DFT results

Cs₂HfCl₅I (space group No. 107) was studied in LDA, where its m_h* (harmonic average over directions) equals 0.956 m_e. Within r²SCAN, In2HfSiO7 (space group Cm) is found to have a Debye temperature from elastic constants of 388.9 K. Within r²SCAN, the (001) Co₂SnGe surface (space group No. 14) (film 5.4 angstroms in thickness) (remark: doubtful) is found to have an electron work function of 4.5 eV. Sc_{Nb} (site 3 of 3) in Nb₅Si₃ (space group No. 140) (10% Sc-doped) was studied in PBEsol, where its DOS within ~0.4 eV of E_F equals 0.401 states/eV per atom. Within PBEsol, neutral Y_{Pt} in YPt₂Ni₃ (space group No. 191) (supercell size: 36 atoms, reference: pure elements) is found to have an energy of formation of 0.7 eV. Neutral Liᵢ in CuPt-ordered InGaSb₂ (cell size N_atoms = 28) was studied in rev-vdW-DF2, where its DOS within ~0.4 eV of E_F equals 0.164 states/eV per atom. Neutral Al_{Nb} in YNb₂Al₄ (space group No. 139) (cell size N_atoms = 28) was studied in TPSS (remark: doubtful: the average over energy may be far from the value at the Fermi level itself, and can even change the other way), where its DOS within ~0.4 eV of E_F equals 0.591 states/eV per atom. The (10-10) surface of Mn3Cu4Ge2 (space group P-62m) (12.0 Å film) was studied in HISS (remark: doubtful: it includes the strain energy of another functional's geometry), where its E_surf equals 1.0 J m⁻².